DFT results

C1 N1 S2 Y4 in P2/m, no. 10 was studied in HSE06 hybrid DFT, where its volume equals 18.1 Å³ per atom.
As1 B1 In1 N1 in R3m, no. 160 ([1-100]–[0001] shear strain: +1.5%) was studied in OFR2, where its density of states within about 0.2 eV of the Fermi level equals 0.035 states/eV per atom, its energy relative to the unstrained cell equals 0.492 meV/atom and its shear stress equals 0.683 GPa.
Within PET-OMAD-S (machine-learned potential), BaMg3O4 in Cmmm is found to have a lowest optical phonon at the zone centre (negative if imaginary) of -123.6 cm⁻¹.
ordered LaOBr0.25Cl0.25I0.5 in I4mm, no. 107 was studied in HSE06 hybrid DFT, where its highest zone-centre vibration of the computed cell equals 539.3 cm⁻¹ and its energy of mixing from La2O2ClI and La2O2BrI in the P4mm structure equals 1.181 meV/atom.
C4 V3 Zr1 in Pmm2, no. 25 was studied in HSE06 hybrid DFT, where its density of states within about 0.2 eV of the Fermi level equals 0.338 states/eV per atom.
Al3 In1 Sb5 Tl1 in Imm2, no. 44 was studied in r²SCAN+SOC, where its volume equals 31.9 Å³ per atom.
fluorite-type tin dioxide was studied in SCAN, where its theoretical band gap equals 0.76 eV. Experiment gives SnO2 (P42/mnm) a band gap of 3.5 eV (n-type electrode).
Within GGA-PBEsol, Au1 La1 O2 in P6_3/mmc, no. 194 (remark: without LO-TO splitting) is found to have a highest zone-center phonon frequency of 655 cm⁻¹.
Within SG4, Ge1 In2 Te1 in I-42d, no. 122 is found to have a bulk modulus of 42 GPa.
P4 Ta1 V1 W2 in C2, no. 5 was studied in MS-B86bl (remark: doubtful: it includes the strain energy of another functional's geometry), where its formation energy equals -0.61 eV per atom.
Al8 Ca1 Cd1 O14 in C2, no. 5 was studied in HSE06 hybrid DFT, where its transverse speed of sound in a polycrystal equals 3.884 km/s and its elastic Debye temperature equals 561.7 K.
B3 N4 Sc1 in Pm, no. 6 was studied in DFT-LDA, where its volume equals 7.9 Å³ per atom.